Simulation summary

- cubic VB (Fm-3m, #225): DFT (LDA) density 5.494 g/cm^3, average nearest-neighbor distance ⟨dNN⟩ 2.105 Å, length of lattice vector a 4.211 Å, avg. NN distance at the B site (6 neighbors) 2.105 Å; vs measured: VB (Cmcm): density 5.6 g/cm³ (specific gravity)
- rhombohedral Pb9Si (R3m, #160): DFT-PBEsol density 8.095 g/cm^3, average nearest-neighbor distance ⟨dNN⟩ 2.895 Å, length of lattice vector a 4.781 Å, unit-cell edge length c 58.85 Å, avg. NN distance at the Pb site (4 neighbors) 2.953 Å
- B2 PtSc (Pm-3m, #221): DFT-PBE density 11.05 g/cm^3, average nearest-neighbor distance ⟨dNN⟩ 2.862 Å, length of lattice vector a 3.304 Å, avg. NN distance at the Pt site (8 neighbors) 2.862 Å; vs measured: a = 3.27 Å (CsCl type)
- chalcopyrite MgSiP2 (I-42d): DFT-PBE density 2.244 g/cm^3, average nearest-neighbor distance ⟨dNN⟩ 2.338 Å, length of lattice vector a 5.746 Å, unit-cell edge length c 10.25 Å, avg. NN distance at the P site (2 neighbors) 2.265 Å; vs measured: density 2.29 g/cm³ (chalcopyrite, from lattice constants), a = 5.72, c = 10.12 Å (chalcopyrite, 298 K)
- BaAl2PbO6 (R32): DFT-PBE density 7.020 g/cm^3, average nearest-neighbor distance ⟨dNN⟩ 2.044 Å, length of lattice vector a 5.461 Å, unit-cell edge length c 13.59 Å
- trigonal Zn5Cd2MgTe8 (P3m1, #156): DFT-PBE density 5.254 g/cm^3, average nearest-neighbor distance ⟨dNN⟩ 2.709 Å, length of lattice vector a 4.450 Å, unit-cell edge length c 29.43 Å, avg. NN distance at the Te site (4 neighbors) 2.738 Å
- monoclinic WTaZrSi6 (P2, #3): DFT-r2SCAN density 7.851 g/cm^3, average nearest-neighbor distance ⟨dNN⟩ 2.559 Å, length of lattice vector a 4.781 Å, b 6.588 Å, unit-cell edge length c 4.807 Å, β angle of the conventional unit cell 119.3 °
- Fe4As (P-43m): DFT-PBE density 6.433 g/cm^3, average nearest-neighbor distance ⟨dNN⟩ 2.242 Å, length of lattice vector a 4.254 Å, avg. NN distance at the As site (4 neighbors) 2.242 Å
- hexagonal ordered CuS0.5Se0.5 (P-6m2, #187): DFT-PBEsol density 6.479 g/cm^3, average nearest-neighbor distance ⟨dNN⟩ 2.476 Å, length of lattice vector a 3.665 Å, unit-cell edge length c 5.247 Å, avg. NN distance at the Cu site (8 neighbors) 2.523 Å
- rhombohedral ordered Cd0.75Zn0.25Se (R-3m, #166): DFT-r2SCAN density 6.808 g/cm^3, average nearest-neighbor distance ⟨dNN⟩ 2.780 Å, length of lattice vector a 3.950 Å, unit-cell edge length c 38.92 Å, avg. NN distance at the Zn site (6 neighbors) 2.706 Å
- trigonal MnPdCo (P-3m1, #164): DFT-PBEsol (remark: not the ground state) density 9.785 g/cm^3, average nearest-neighbor distance ⟨dNN⟩ 2.506 Å, length of lattice vector a 2.654 Å, unit-cell edge length c 12.25 Å, avg. NN distance at the Mn site (12 neighbors) 2.580 Å
- trigonal Nb3CO2 (P-3m1, #164): DFT-PBEsol density 8.083 g/cm^3, average nearest-neighbor distance ⟨dNN⟩ 2.195 Å, length of lattice vector a 3.047 Å, unit-cell edge length c 8.248 Å, avg. NN distance at the O site (6 neighbors) 2.299 Å